Compound	Space group	Case	Method	E_f [eV]
ordered Ge0.3Si0.7	R3m, no. 160	neutral Cu in an interstitial position (Cu_i), silicon-rich, 30 atoms/cell	PBE	1.46